Relaxed structures from a DFT study of the gas-phase oxidative addition Ru(cymene) + CH3OH → RuH(cymene)(CH3O); cymene: p-cymene

They can include metastable forms and fragments. Learned potentials proposed many of the starting structures.

The reactants' complex (11 C, 18 H, 1 O and 1 Ru atoms, triplet), relaxed in ωB97X-D3(BJ):
31
pbc="F F F"
Ru -0.893 1.104 0.405
C -1.041 2.73 -2.592
H -2.038 3.153 -2.399
H -0.292 3.499 -2.348
H -0.967 2.516 -3.672
C -0.817 1.481 -1.778
C -1.907 0.618 -1.443
H -2.921 0.887 -1.749
C -1.688 -0.579 -0.698
H -2.536 -1.217 -0.438
C -0.374 -0.951 -0.27
C -0.154 -2.251 0.485
H -1.145 -2.576 0.844
C 0.745 -2.086 1.713
H 0.82 -3.032 2.273
H 1.768 -1.79 1.43
H 0.339 -1.313 2.386
C 0.386 -3.334 -0.459
H -0.281 -3.47 -1.325
H 0.482 -4.303 0.058
H 1.38 -3.054 -0.844
C 0.711 -0.104 -0.635
H 1.728 -0.357 -0.323
C 0.493 1.094 -1.371
H 1.341 1.739 -1.616
C 1.505 1.927 2.292
H 1.947 2.257 1.344
H 1.912 2.532 3.12
H 1.744 0.862 2.443
O 0.093 2.125 2.169
H -0.338 1.893 2.998
